DFT results

reaction Ni(Me-amd)2* → Ni(Me-amd)* + Me-amd* on Ni-terminated δ-Ni2Si(100) (axes b < a < c) precovered with 6.4 CH3 per nm², 1.57 nm² cell, Me-amd: N,N'-dimethylacetamidinate; rev-vdW-DF2 (remark: the barrier may be too high, as the path starts above the reactants' lowest state; the saddle has no imaginary mode on a rigid slab; the surface itself rearranges; the layer rearranges into a higher form than its reference, and a lower one may exist; DFT didn't follow the whole path; the saddle is mainly another motion than the bond's breaking); d_TS(Ni-N), breaking bond: 2.13 Å; net adsorbate charge at the transition state from Bader analysis: -0.52 e; ZPE correction to the forward barrier: 0.02 eV
formation of surface-bound Ni(Me-amd) and CH3NC(CH3)NCH2 species from adsorbed Ni(CH3NC(CH3)NCH2)(Me-amd) on the Ni/Si-terminated NiSi(111) facet, Me-amd: N,N'-dimethylacetamidinate; rev-vdW-DF2 (remark: the barrier may be far too high, as the path may not begin at the reactant's lowest pose); d_TS(Ni-N), breaking bond: 2.99 Å; imaginary frequency of the transition state (magnitude, rigid slab): 87 cm-1; net adsorbate charge at the transition state from Bader analysis: -2.17 e; ZPE correction to the forward barrier: -0.07 eV